Calculated properties

We ran r²SCAN ΔSCF on r²SCAN+rVV10 geometries on an O atom (in C8H10O2Ru; bonded to C, and to Hf of the surface) of the adsorbed product of the step Ru(dmbd)(CO)3 → Ru(dmbd)(CO)2* + CO (dmbd = 2,3-dimethylbutadiene) on (-111)-oriented monoclinic HfO2 after surface hydroxylation (2.3 × 10¹⁴ terminal and 2.3 × 10¹⁴ bridging OH groups/cm²) (θ = 0.76 nm⁻²) (remark: its lab check passed, but had no case like this; the product may have lower forms) and found that its O 1s binding energy (referenced to the vacuum level of the adsorbate-free surface, calibrated to one measured line) is 537.97 eV, its ΔE_B(O 1s) relative to the substrate line is 2.76 eV, its O 1s CLS in the initial-state approximation, relative to the substrate peak is 2.25 eV and its relaxation contribution to the O 1s chemical shift with respect to the substrate peak is 0.51 eV.